First-principles data

[B3LYP-D4/C-PCM with no outer waters] aqueous [Co(C3H2O4)2(H2O)2]²⁻, octahedral, quartet, ligand bound by 4 carboxyl O; ligand, in any protonation state: malonate: shortest Co–O(carboxyl) bond length = 2.069 Å, maximum bond length d(Co–O) to the ligand's carboxyl oxygen = 2.079 Å, length of the Co–O(aqua) bond = 2.207 Å